At the RPBE level, Ta at the Ru position in CsCl-type RuAl (remark: not checked against measurements) shows a principal value of the isotropic elastic dipole tensor, P (positive = expansive) of 8.9 eV.
According to rev-vdW-DF2, the reaction Ni(tmeda)(C2H5)Cl* → Ni(tmeda)(C2H4)Cl* + H* on Al/Ni-terminated NiAl(110) (tmeda: tetramethylethylenediamine) has a d(C–H) at the transition state for the bond being cleaved of 1.62 Å, an abs(ν_imag) at the TS, rigid slab of 982 cm-1, a transition-state net Bader charge of the adsorbate of -0.29 e and a ΔZPE‡ (forward) of -0.16 eV.
At the rev-vdW-DF2//r²SCAN+rVV10 level, the ligand transfer F* + Hacac → acac* + HF, which hands acac to a top Al atom (originally bonded to 3 O and 3 F) on fluorinated α-Al2O3(0001) with 15.3×10¹⁴ F/cm² (surface area of 1.37 nm² per cell) (remark: not checked against measurements) shows an adsorption energy of the unreacted molecule (negative = exothermic) of -0.39 eV and a reaction energy with the surface in its lowest-energy configuration found, separated reactants to separated products of 1.62 eV.
At the LAK with a full core hole on r²SCAN geometries level, an O atom (of a hydroxyl; neighbours In at 2.13 Å (which has 6 O), In at 2.25 Å (6 O), In at 2.34 Å (6 O); H at 1.008 Å; 1.01 Å from the defect) at interstitial H (charge +1; as a hydroxyl; nearest metals Zn at 2.2 Å, In at 2.6 Å, In at 2.7 Å, In at 2.8 Å and In at 2.9 Å) in a-InGaZnO (In:Ga:Zn = 10:1:1) (1 eV broadening, energies calibrated against the measured ZnO peak) (remark: such values missed their lab check; a learned potential made the glass) shows an O K-edge onset energy (σ = 0.25 Mb) of 533.27 eV, a center of gravity of the O K-edge absorption from 528 to 548 eV of 539.64 eV, a 1st peak energy in O K-XANES (of 2 peaks) of 534.9 eV and an O K-edge absorption peak energy (2nd of 2 peaks) of 540.0 eV.
At the DD-PBE0 on HSE06 geometries level, the complex formed by a missing Ga atom and W at the In position in InGaZnO4 (P2/m) (Ga and Zn ordered in rows, charge +2, spin 1, on the In site with 6 O at a mean 2.19 Å, about C1 symmetry, nucleus: W with 7 O at 1.79 to 2.44 Å, part of the defect, 4.5 Å from the atom with the most spin) (remark: transition-metal guests' couplings missed their lab check; the isotropic part lacks core polarization) shows a b(¹⁸³W) (hyperfine tensor with A∥ = a + 2b) of 0.03 MHz.
At the ωB97M-V//ωB97X-D3(BJ) level, the gas-phase ion-pair formation e⁻ + CdMe2 → CdMe⁺ + CH3⁻ + e⁻ (remark: not checked against measurements) shows a reaction threshold energy from thermochemistry at 0 K of 9.70 eV.
According to harmonic transition-state theory on RPBE//rev-vdW-DF2, the reaction Ru(tmm)(CO)2* → Ru(CO)2* + tmm* on Ru(0001) precovered with 9.8 O per nm² (1.02 nm² cell, tmm: trimethylenemethane) (remark: the layer rearranges into a higher form than its reference, and a lower one may exist; the barrier may be too low, as DFT didn't follow the whole path; DFT didn't follow the whole path) has a log10 of the forward rate constant in s⁻¹ at 200 °C of -30.5, a log10 of the forward rate constant in s⁻¹ at 300 °C of -23.1, a log10 of the forward rate constant in s⁻¹ at 400 °C of -17.8 and a log10 k_b (s⁻¹ per site, unit coverages) at 300 °C of -25.4.
At the RPBE level, the bcc W Σ9(114)[1-10] symmetric tilt grain boundary containing interstitial O (boundary decorated with one O atom per 0.21 nm², elongated along its normal at 0 K with the cross-section held fixed, bicrystal cell of 34 sites, smallest width 4.5 Å, interboundary distance 13 Å) (remark: not checked against measurements; a rearranged structure's, as its atoms slid first; usually a few % past an instability) shows an ideal strength in tension, taken as the highest normal stress of 24.8 GPa.
According to LAK on r²SCAN geometries, an O atom (bonded to 4 Zn; 2.96 Å from the defect) at interstitial H (charge -1; as H on metal; nearest metals Zn at 1.6 Å, Zn at 2.7 Å, Zn at 2.8 Å, Zn at 3.0 Å and Zn at 3.2 Å) in amorphous Ga-Zn oxide (Ga:Zn = 1:5) (remark: such values missed their lab check; a learned potential made the glass; usually not the lowest form at this charge; includes a lasting rearrangement of the glass) has a nuclear quadrupole coupling constant C_Q of ¹⁷O of -1.38 MHz.
At the r²SCAN-D4//ωB97X-D3(BJ) level, the gas-phase dissociative electron attachment e⁻ + Se(SiMe3)F → Se(SiMe3) + F⁻ (remark: not checked against measurements) shows a reaction threshold energy from thermochemistry at 0 K of 0.02 eV.
According to r²SCAN + transition-state theory with r²SCAN vibrations, a single Al adatom on the Al-terminated (110) surface of D0_22-Al3Nb (non-reconstructed surface, lowest-γ termination) (remark: this method missed its lab check on pure metals' adatoms) has a lg D_defect (D in cm²/s, 300 °C, ⊥ [-110]) of -11.0, a lg(δD) for surface mass transport, δD in cm³/s, T = 100 °C, across [-110], stoichiometric crystal of -31.8, a lg(δD) for surface mass transport, δD in cm³/s, T = 300 °C, across [-110], stoichiometric crystal of -23.7 and a lg(δD) for surface mass transport, δD in cm³/s, T = 400 °C, across [-110], stoichiometric crystal of -21.5.
According to r²SCAN+rVV10, the band of the bend of GeH bonded to three Ge (4 modes per cell) at the reacting site before the step H2S(g) → SH* + H* (at two bonded surface atoms (bare Ge and bare Ge)) on Ge(110) covered with hydrogen except at the reacting site (in-plane cell area of 1.4 nm²) (remark: not checked against measurements; this method's intensities are noisy on Si and Ge, and weak ones by twofold or more) has an out-of-plane IR intensity per cell of 1.2 km/mol.